DFT results

H interstitial at the SiO2/Si0.75Ge0.25(110) interface (Si0.75Ge0.25 strained to Si), 2.2 Å into Si0.75Ge0.25 from interface 1, Si coordination 2 (charge +1) and 1 (charge -1) by TASK (remark: one site in one model; the same calculation in HSE06 missed its lab check) -> transition level above valence band of Si0.75Ge0.25 (+1/0) 0.12 eV, transition level above valence band of Si0.75Ge0.25 (0/-1) 0.68 eV
interstitial H near the interface of pseudomorphic Si on Si0.75Ge0.25(001), 4.1 Å into Si0.75Ge0.25 from interface 1, Si coordination 2 (charge +1) and 1 (charge -1) by HISS (remark: one site in one model; a metastable level in HSE06; the same calculation in HSE06 missed its lab check) -> transition level above valence band of Si0.75Ge0.25 (+1/0) 0.95 eV, transition level above valence band of Si0.75Ge0.25 (0/-1) 0.60 eV
Si vacancy near the interface in a HfO2/SiO2/Si0.75Ge0.25(001) stack, Si0.75Ge0.25 strained to Si, 3.1 Å into the Si0.75Ge0.25 from interface 4, the lower (001) face of Si0.75Ge0.25 against SiO2, site bonded to 2 Ge + 2 Si by HISS (remark: one site in one model; a nearby site is lower; a lower state of another sort isn't counted; not converged with the cell's size; the same calculation in HSE06 missed its lab check) -> transition level above valence band of Si0.75Ge0.25 (+1/0) 0.23 eV, transition level above valence band of Si0.75Ge0.25 (0/-1) 0.52 eV